compound	space group	system	method	result
Ag2CuAsS4	I-4	-	r²SCAN with independent particles and HSE06's gap, where absorption reaches 1 per μm	optical absorption edge taken at α = 1 μm⁻¹ 1.57 eV
Ni3Pd4	R-3m	-	DFT (r2SCAN)	G-modulus 76 GPa; Young's modulus 200 GPa
Ca5Au3	No. 140	-	r²SCAN, intrinsic part, bands filled at 300 K	SHC for spin along the spin-current direction (r2SCAN) 223 ħ/e S/cm; σSH (r2SCAN) -135 ħ/e S/cm
tristrontium aluminate	No. 139	-	a fit to the RPA's screening (on r²SCAN's bands)	screening parameter μ 1.44 Å⁻¹
Sc2GeTe(10-14)	No. 166	-	DFT (r2SCAN)	surface energy 0.66 J m-2
Li2SiS3	No. 36	-	harmonic phonons in HSE06 (as a correction to r²SCAN's)	one-dimensional root-mean-square displacement of lithium at 298 K (HSE06) 0.154 Å; centroid of the Li partial vibrational density of states (VDOS) in HSE06 312 cm-1
BaCa2(AsO4)2	No. 148	gap: HSE06, wavelength: 589, thickness: 500	DFT (r2SCAN)	theoretical Kane energy EP of the lowest direct interband transition 4.09 eV
TiAl2(116)	No. 141	-	DFT (r2SCAN)	surface energy 1.63 J m-2
TmCu4Ag	No. 216	-	DFT (r2SCAN)	ΔHf -0.26 eV per atom
bismuth metasilicate	No. 36	-	hybrid DFT (HSE06)	theoretical smallest direct band-gap energy Eg,dir 4.06 eV; bandgap calculated with spin–orbit coupling (SOC) 3.73 eV; mass density 7.74 g/cm^3; formation energy ΔEcp relative to the most competing phases 22 meV per atom
CuMg2GaSe4	No. 121	-	HSEsol	theoretical smallest direct band-gap energy Eg,dir 2.21 eV; mass density 4.37 g/cm^3
CaGeTe2	No. 6	-	HSE06, with r²SCAN's spin-orbit correction	theoretical bandgap of the photodiode absorber 1.15 eV